{"compound": "Au2Al2S2TeSe", "space_group": "P1", "method": "PBEsol", "reciprocal of the direction-averaged inverse hole effective mass [m₀]": 0.412, "Hill shear modulus [GPa]": 16.01, "E_VRH [GPa]": 39.86, "VRH Poisson's ratio": 0.245, "aggregate compressional wave velocity VP [km s⁻¹]": 2.717}
{"compound": "CdClO2Sb", "space_group": "P21/m", "method": "PBEsol+D3(BJ)", "reciprocal of the direction-averaged inverse hole effective mass [m₀]": 1.115}
{"compound": "Rb2Sc2F4Br3Cl", "space_group": "I4mm", "method": "HSE06", "reciprocal of the direction-averaged inverse hole effective mass [m₀]": 1.540, "Hill shear modulus [GPa]": 21.96, "E_VRH [GPa]": 55.84, "highest zone-center phonon frequency of the computed cell [cm-1]": 549.9, "mixing energy relative to RbScF2Cl2 and RbScF2Br2 in the P4/mmm structure [meV atom⁻¹]": 1.916, "VRH Poisson's ratio": 0.272}
{"compound": "Mg4SSeTe2", "space_group": "Pm", "method": "r2SCAN", "remark": "doubtful", "reciprocal of the direction-averaged inverse hole effective mass [m₀]": 0.484}